Calculated properties

DFT-PBEsol run on Ba2PrSbO6 (R-3), neutral Ba-on-Pr antisite, 40-atom cell, from the pure elements finished: formation energy E_f = 2.0 eV
hybrid DFT (HSE06) run on BiPdCa (No. 62), (100)-oriented surface, 3.7 Å film finished: density of states within about 0.2 eV of the Fermi energy = 0.462 states/eV per atom
MACE-MPA-0 (machine-learned potential) run on Si4GeSn3 (Pmm2), Ga substituting for Si (site 3 of 3), 1 in 16 finished: ΔE_sub = -0.1 eV
DFT-PBEsol run on InZnAuSc (No. 216) finished: density of states within about 0.4 eV of the Fermi energy = 0.345 states/eV per atom
SevenNet-0 (machine-learned potential) run on W3TaS7Se (No. 8), neutral V_S center (site 2 of 7), 24-atom cell, from the pure elements (remark: doubtful: it includes the strain energy of another functional's geometry) finished: formation energy E_f = 3.0 eV
AM05 run on ordered ZrIn0.5Al0.5 (No. 47), (110)-oriented surface, 5.0 Å film finished: density of states within about 0.2 eV of the Fermi energy = 1.274 states/eV per atom
DFT-PBEsol run on ordered Sn0.125Ge0.875S0.25Se0.5Te0.25 (No. 107) finished: heat of formation = -0.2 eV atom⁻¹
SevenNet-l3i5 (machine-learned potential) run on Ni4CoSi10 (No. 87), (100)-oriented surface, 8.5 Å film finished: surface energy per unit area = 1.2 J/m²
HSEsol run on CuYMg (No. 189) finished: density of states within about 0.4 eV of the Fermi energy = 0.688 states/eV per atom
rVV10 run on Ta3TeI7 (No. 186), 2D sheet, 1 layer finished: energy of cleavage = 0.4 J/m²
BEEF-vdW run on ordered Sn0.25Ge0.5Si0.25Se2 (No. 3), Al_Ge center (site 2 of 2), 1 in 8 (remark: doubtful: it includes the strain energy of another functional's geometry) finished: ΔE_sub = -0.6 eV
r2SCAN+SOC run on MgLa4Cu (P4/mmm), (101) surface, 10.6 Å film finished: workfunction = 2.8 eV
MACE-MPA-0+D3(BJ) (machine-learned potential) run on ordered In0.7Ga0.1Al0.2P0.8Sb0.2 (No. 6) finished: longitudinal wave velocity of the polycrystalline aggregate = 4.683 km/s, speed of sound (shear waves, polycrystal) = 2.308 km/s, Debye temperature Θ_D from the average sound velocity = 262.1 K
PET-OMat-S (machine-learned potential) run on ordered Cd0.2Zn0.8Se0.6Te0.4 (No. 44) finished: cell volume per atom = 27 A^3/atom
MS-B86bl run on Zr4CO (P2/m) finished: cell volume per atom = 17 A^3/atom
DFT-PBEsol run on Nb2BaNaO6 (No. 65), neutral Nb_i center, 30-atom cell, from the pure elements finished: formation energy E_f = 3.2 eV
r2SCAN+D3(BJ) run on ordered Hf0.5Ti0.5Se1.25Te0.75 (No. 6), 2D sheet, 2 layers finished: density of states within about 0.2 eV of the Fermi energy = 0.258 states/eV per atom
r2SCAN+SOC run on CuPtNb (No. 187), (11-20)-oriented surface, 4.3 Å film finished: density of states within about 0.2 eV of the Fermi energy = 0.924 states/eV per atom
MACE-MPA-0 (machine-learned potential) run on Ga4PtIr3 (No. 123) finished: shear modulus (VRH average) = 47.66 GPa, Hill-averaged Young's modulus = 133.8 GPa, elastic constant C11 = 349.7 GPa, elastic constant C12 = 130.4 GPa, elastic constant C13 = 212.0 GPa, elastic constant C33 = 292.5 GPa
PBEsol+D3(BJ) run on Mg2CdTeO6 (R3), neutral Cd vacancy, 40-atom cell finished: net spin magnetisation per cell = 1.999 μ_B, largest local magnetic moment (spin contribution) = 0.302 μ_B
DFT-PBEsol run on PtRhScY (No. 99), (110)-oriented surface, 11.7 Å film finished: workfunction = 3.7 eV
HSE12s run on Ni3Co4Ir (No. 156), (11-20)-oriented surface, 6.3 Å film (remark: doubtful: the cells may be in different spin or electronic states, so their differences needn't come from the stated change) finished: net spin moment = 1.5 μB/atom
DFT-PBEsol run on SnAg6Au5 (No. 71) finished: cell volume per atom = 17 A^3/atom
DFT (r2SCAN) run on Cu6Pt2Mn (No. 12) (remark: not the ground state) finished: heat of formation = -0.2 eV atom⁻¹
r2SCAN-L run on Pd3As (No. 1), P_As center, 1 in 8 finished: density of states within about 0.4 eV of the Fermi energy = 0.443 states/eV per atom
AM05 run on SnZnSSe, In substituting for Zn in a sheet, 1 in 9 (remark: doubtful) finished: net spin magnetisation per cell = 0.500 μ_B, largest local magnetic moment (spin contribution) = 0.075 μ_B
DFT (r2SCAN) run on Al2Zr2Hf2C5 (No. 8), Fe_Al center (4-fold site), 1 in 6 finished: density of states within about 0.4 eV of the Fermi energy = 0.330 states/eV per atom
HISS run on SnCuCoSc (No. 216) finished: density of states within about 0.4 eV of the Fermi energy = 0.510 states/eV per atom
hybrid DFT (HSE06) run on ordered CaMg0.5Zn0.5Bi2 (No. 119), neutral V_Ca center, 32-atom cell (remark: doubtful) finished: density of states within about 0.4 eV of the Fermi energy = 0.220 states/eV per atom
hybrid DFT (HSE06) run on AlIn5AsSb5 (No. 8), neutral In_Sb center (site 4 of 5), 36-atom cell, from the pure elements (remark: doubtful: it includes the strain energy of another functional's geometry) finished: formation energy E_f = 2.1 eV
PET-OMAD-S (machine-learned potential) run on magnesium sulphate (No. 82), (100)-oriented surface, 13.1 Å film finished: surface energy per unit area = 0.4 J/m²
PET-OMat-S+D3(BJ) (machine-learned potential) run on ordered Ga0.8Al0.2As0.2Sb0.8 (No. 8) finished: cell volume per atom = 28 A^3/atom